crystal  space group  method  result
Li4TiTe3O12  P2  r²SCAN  electron mass (at 8° from [101]) 3.3 m_e; electron mass (at 9° from [10−1]) 7.1 m_e
RbBiSiS4  P21/c  r2SCAN+rVV10  electron mass (at 4° from a) 0.37 m_e; electron mass (along b) 0.54 m_e; electron mass (at 4° from the normal to the ab plane) 3.0 m_e
Na2ZrSeS2  C2/m  r²SCAN  electron mass (at 2° from a) 0.61 m_e; electron mass (at 2° from the normal to the ab plane) 1.6 m_e; electron mass (along b) 2.5 m_e
K2NaRuCl6  C2/m  r2SCAN+rVV10  electron mass (along b) 2.3 m_e; electron mass (at 9° from a) 4.1 m_e; electron mass (at 9° from the normal to the ab plane) 16 m_e
BiCdCl  Cm  r2SCAN+rVV10  electron mass (along b) 0.16 m_e; electron mass (at 13° from the normal to the bc plane) 0.21 m_e; electron mass (at 13° from c) 0.35 m_e
Fr3V3O8  P-3m1  r2SCAN+U  electron mass (in the ab plane) 32 m_e
MgPuBr4  P2/m  r2SCAN+rVV10  electron mass (at 2° from c) 0.43 m_e; electron mass (along b) 0.46 m_e; electron mass (at 2° from the normal to the bc plane) 1.9 m_e
EuHfF7  P21  r²SCAN  electron mass (along b) 24 m_e